Calculated properties

At the vdW-DF3-opt1 level, a neutral In-on-La antisite (InLa) in In3RhLa3Si2 (#157) (27-atom host supercell) (remark: doubtful: the average over energy may be far from the value at the Fermi level itself, and can even change the other way) shows a density of states within about 0.4 eV of the Fermi level of 0.476 states/eV per atom.
At the LDA level, a neutral Co-site vacancy (VCo) in filled skutterudite SnCo4Sb12 (34-atom host supercell) shows a density of states within about 0.4 eV of the Fermi level of 0.408 states/eV per atom.